First-principles data

optB88-vdW//rev-vdW-DF2 gives the BN(a) → B(a) + N(a) dissociation step on the Mo(321) facet (remark: not checked against measurements) a ΔEr (each adsorbed species calculated separately) of 0.66 eV. optB88-vdW//rev-vdW-DF2 predicts that CH3C(O)O(a) → CH2C(O)O(a) + H(a) on the Ru(10-15) facet (remark: not checked against measurements) has a ΔEr (each adsorbed species calculated separately) of 0.25 eV. ωB97M-V//r2SCAN+rVV10 gives the reaction O-[C6H15Si]* + MoO2Cl2 → O-MoOCl2(O[C6H15Si])* at a full inhibitor layer of butyl(dimethylamino)dimethylsilane (bound by SiMe2(nBu)(NMe2) + H* → SiC6H15* + C2H7N; 2.1 per nm²), less one molecule per cell, on amorphous SiO2 surface bearing 4.1 OH groups per nm² (1.45 nm² surface unit cell) (remark: not checked against measurements; one patch of a glass that a learned potential made; the slab has a lower form) a reaction energy from the separated reactants to the adsorbed products of -0.44 eV.